{"compound": "BaTiS4", "space_group": "C2/c, #15", "method": "r2SCAN", "remark": "doubtful", "electron effective mass [mₑ]": 2.58}
{"compound": "Tl2TaSCl5", "space_group": "I4mm, #107", "method": "r2SCAN", "electron effective mass [mₑ]": 1.44}
{"compound": "MgMn2NbO6", "space_group": "P1, #1", "method": "r2SCAN", "remark": "doubtful", "electron effective mass [mₑ]": 3.33}
{"compound": "SiN2", "space_group": "Pa-3, #205", "system": "uniaxially strained by -2.4% along [001]", "method": "LDA", "remark": "doubtful", "electron effective mass [mₑ]": 0.54}
{"compound": "BaHfN2O8", "space_group": "P-3m1", "method": "SCAN", "electron effective mass [mₑ]": 0.73}
{"compound": "rhombohedral LaAlO3", "method": "HSE06", "electron effective mass [mₑ]": 0.61}
{"compound": "Ba2InGaO5", "space_group": "Cm, #8", "system": "under biaxial strain of +1% in the (001) plane", "method": "SG4", "electron effective mass [mₑ]": 0.32}
{"compound": "InAlSbAs", "space_group": "P3m1", "method": "HLE17", "remark": "doubtful: the gap is so narrow that the bands may be inverted", "electron effective mass [mₑ]": 0.03}
{"compound": "CuIn2SbSe2", "space_group": "I-4m2", "method": "HSE06", "remark": "doubtful: the gap is so narrow that the bands may be inverted", "electron effective mass [mₑ]": 0.04}
{"compound": "TeO2", "space_group": "C2/c", "system": "+4.5% shear strain between [100] and [010]", "method": "rev-vdW-DF2", "electron effective mass [mₑ]": 0.44}
{"compound": "C7H7ClO4", "space_group": "P-1, #2", "system": "under biaxial strain of +1.5% in the (010) plane", "method": "rVV10", "remark": "doubtful", "electron effective mass [mₑ]": 6.27}
{"compound": "Cs2NaYbF6", "space_group": "Fm-3m", "method": "r2SCAN", "electron effective mass [mₑ]": 0.45}